First-principles data

HSE06 on r2SCAN geometries gives an In atom (bonded to 4 O and 1 H; to 5 O without the defect; 1.96 Å from the defect) at an O vacancy holding one H (charge +1; as H on metal; the missing O was bonded to 1 In, 1 Ga and 1 Zn; nearest metals Ga at 2.0 Å, In at 2.1 Å, Zn at 2.7 Å, In at 3.1 Å and Ga at 3.4 Å) in InGaZnO4 quenched into the amorphous state at 270 K ps⁻¹ (remark: such values missed their lab check, which had only other elements; a learned potential made the glass; the sign means little, as η is near 1) a ¹¹⁵In NQCC (C_Q) of -111 MHz.